Calculated properties

AgMn2InTe4 in I-42m, -1.5% biaxial strain in the (001) plane | HSE06 hybrid DFT | perpendicular strain ε⊥ along the (001) normal 1.976 %
HfCu3 in Pm-3m, No. 221 | RPA@PBEsol (remark: doubtful: it includes the strain energy of another functional's geometry) | formation energy 0.14 eV atom⁻¹